Computed values

With r2SCAN, we obtain for Cu3Al (P4/mmm) a plasma frequency of 8.48 eV, a rms Fermi velocity of 11.2 ×10⁵ m/s, a resistivity times mean free path of 7.76 ×10⁻¹⁶ Ω m², a lowest plasma frequency of 8.43 eV, a highest plasma frequency of 8.59 eV and a resistivity times mean free path along best axis of 7.65 ×10⁻¹⁶ Ω m².
Calculations on monoclinic Ta<sub>3</sub>As (C2/c, #15) with r2SCAN yield a plasma frequency of 1.88 eV, a rms Fermi velocity of 2.13 ×10⁵ m/s, a resistivity times mean free path of 32.4 ×10⁻¹⁶ Ω m², a lowest plasma frequency of 1.64 eV, a highest plasma frequency of 2.12 eV and a resistivity times mean free path along best axis of 26.9 ×10⁻¹⁶ Ω m².
With r2SCAN, we obtain for tetragonal Ca<sub>4</sub>Mn<sub>3</sub>RuSi<sub>4</sub> (P-4m2, #115) a plasma frequency of 1.97 eV, a rms Fermi velocity of 3.39 ×10⁵ m/s, a resistivity times mean free path of 44.4 ×10⁻¹⁶ Ω m², a lowest plasma frequency of 0.40 eV, a highest plasma frequency of 2.39 eV and a resistivity times mean free path along best axis of 30.1 ×10⁻¹⁶ Ω m².
Calculations on orthorhombic Sc<sub>4</sub>GaO (Cmcm, #63) with r2SCAN yield a plasma frequency of 2.32 eV, a rms Fermi velocity of 2.38 ×10⁵ m/s, a resistivity times mean free path of 23.2 ×10⁻¹⁶ Ω m², a lowest plasma frequency of 1.82 eV, a highest plasma frequency of 2.59 eV and a resistivity times mean free path along best axis of 18.4 ×10⁻¹⁶ Ω m².